At the r2SCAN meta-GGA level, an O atom (of a hydroxyl; neighbours Zn at 1.93 Å (which has 4 O), Ga at 1.96 Å (5 O); H at 0.981 Å; 0.98 Å from the defect) at interstitial H (charge -1; as a hydroxyl; nearest metals Ga at 2.4 Å, Zn at 2.5 Å, Zn at 2.5 Å, Zn at 2.9 Å and Ga at 3.1 Å) in a-InGaZnO₄ at a low density of 5.53 g/cm³ (remark: such values missed their lab check; a learned potential made the glass; it may ionize in a larger cell; metals trap two of the electrons, and in HSE06 such forms are almost never as stable as charge +1; includes a lasting rearrangement of the glass; the sign means little, as η is near 1) shows an electric quadrupole coupling constant C_Q of the O-17 nucleus of 6.21 MHz and a ηQ of 0.83.